First-principles data

Compound  Space group  Case  Method  Remark  Result
ordered MoTe1.5Se0.5  P6_3/mmc, hexagonal  -  r2SCAN+rVV10  -  volume 24.5 Å³/atom
Ba2PaSb3  C2/m  -  HSE06  -  calculated least direct gap 1.10 eV; calculated band gap with spin-orbit coupling 0.89 eV
NaSr15Ir8Ta8O48  R3, rhombohedral  V_{O}⁰ defect, O-rich limit  r2SCAN  -  formation energy 4.40 eV
α-tin monosulfide  Pnma, orthorhombic  H_{i} defect  r2SCAN+rVV10, against HSE06's band edges  -  defect's donor level, below the conduction-band bottom 0.27 eV; defect's acceptor level, above the valence-band top 0.90 eV; defect's deepest level, from the nearer band edge 0.27 eV; formation energy of interstitial H⁺ at the valence-band top 0.90 eV
TiTaC  R-3m, rhombohedral  -  r2SCAN  -  shear modulus 74 GPa; Young's modulus 197 GPa
GdMo5O8  P2_1/c, monoclinic  -  r2SCAN+U  -  shear modulus 57 GPa; Young's modulus 146 GPa
Ni3Ga3Si4  Im-3m  -  r2SCAN  -  density 6.12 g/cm³; energy above competing phases 84 meV/atom; cohesive energy 4.37 eV/atom; states at Fermi level 0.16 per eV per atom
ScZr3C4  Pm-3m, cubic  (100) surface plane  r2SCAN  -  surface energy 1.70 J/m2
LuBiO4  P4/nbm, tetragonal  -  HSE06+D3  -  volume 12.3 Å³/atom
Li2CuI3  Cmc2_1, orthorhombic  -  HSE06  -  calculated band gap 4.19 eV
Li2SrS2  P-3m1, trigonal  -  r2SCAN+rVV10  -  magnetic moment 0.00 μB/atom
Ti6Fe7Al16  Fm-3m  (100) surface  r2SCAN  -  surface energy 1.95 J/m2
Cd2SF2  P-3m1  -  r2SCAN+rVV10  -  binding energy of a hydrogen-like donor 19.0 meV; orbital radius of a hydrogen-like donor 27.2 Å; static permittivity that screens a point charge 13.8
Ca5V4O15  P321, trigonal  (0001) surface plane  r2SCAN  perhaps lowered by a distortion  surface energy 0.57 J/m2
Co5Ni3Pt7  Cmmm, orthorhombic  (010) surface plane  r2SCAN  on (010), next to Pt  barrier to splitting gaseous H2O in r2SCAN 0.94 eV; barrier to splitting adsorbed H2O in r2SCAN 1.23 eV; transition-state energy for splitting H2O in r2SCAN 0.94 eV; energy of H2O's fragments side by side in r2SCAN 0.36 eV
NaAg2Al3F12  Cmcm, orthorhombic  -  r2SCAN  -  hole self-trapping energy 1.51 eV; depth of the self-trapped hole's level 3.29 eV
rubidium ditungstate  C2/c, monoclinic  -  r2SCAN  -  formation energy -2.32 eV/atom
B3AsP2  P3m1, trigonal  -  r2SCAN  -  magnetic moment 0.00 μB/atom
TlNb3O6  R-3, rhombohedral  (0001) surface plane  r2SCAN+rVV10  -  ionization potential 4.29 eV
Cu2Ti4O9  C2/m  -  r2SCAN  -  formation energy -2.70 eV/atom
MgBe2N2  P-3m1  -  r2SCAN  -  density 3.09 g/cm³; energy above competing phases -93 meV/atom; cohesive energy 4.99 eV/atom
ordered Cs0.5Rb0.5SiTe2  Fmm2, orthorhombic  -  HSE06  -  calculated least direct gap 2.52 eV; calculated band gap with spin-orbit coupling 2.37 eV
Cu6Ge5O14(SO4)  P1  -  r2SCAN+U  -  magnetic moment 0.00 μB/atom
PrNiSb  F-43m  (100) surface, no spin  r2SCAN+rVV10  -  surface energy 1.25 J/m2